DFT results

[PBEsol] PbSnSSe [R-3m], -3% biaxial strain in the (0001) plane, other dimensions held (remark: without LO-TO splitting): highest optical phonon frequency at Γ = 241 cm^-1
[r2SCAN] CaRhNiGa₂ [I4̄m2]: ab-plane electron-phonon resistivity at room temperature = 21.53 uOhm cm, ρc (phonon-limited, 300 K) = 12.28 uOhm cm, dimensionless electron–phonon coupling λel-ph = 0.312, electron mean free path at room temperature = 8.799 nm
[LDA] ScSnSbTe₄ [R3m]: directionally averaged hole effective mass (harmonic mean) = 0.958 m_e
[r2SCAN] W₂STeSe₂ [Cm]: calculated band-gap energy = 0.81 eV